Computed values

- amorphous In-Ga-Zn oxide (In:Ga:Zn = 5:1:6), Zn atom (bonded to 4 O; 3.24 Å from the defect) at an O vacancy (charge +2; the missing O was bonded to 2 In and 1 Ga; nearest metals Ga at 1.8 Å, In at 2.4 Å, In at 2.6 Å, Zn at 3.2 Å and In at 3.5 Å): r²SCAN (remark: not checked against measurements; a learned potential made the glass; without the cell's charged background, about 0.2 eV higher per unit of positive charge; with the core hole its sign may differ) initial-state Zn 1s binding-energy shift (relative to its element's mean in the defect-free film) 0.11 eV, initial-state Zn 1s binding-energy shift (relative to the same atom without the defect) 0.06 eV